crystal & symmetry & case & theory & remark & result \\
\hline
tetragonal Zn3Al & I4/mmm & Ge substituting for Al, 1 out of 8 & DFT (PBEsol) & - & substitution energy 0.32 eV \\
monoclinic CdPSe2S & C2/m & sheet, 2 ML & HSE06+D3 & - & average electron effective mass 0.20 m₀ \\
tetragonal Ba2La4Sb3O2 & I4/mmm & neutral native O interstitial, 33-atom supercell, referenced to the pure elements & DFT (PBEsol) & - & defect formation energy -3.76 eV \\
rhombohedral V2CS & R-3m & (11-20) surface plane, thickness t = 6.1 Å & DFT (r2SCAN) & doubtful & work function 4.48 eV \\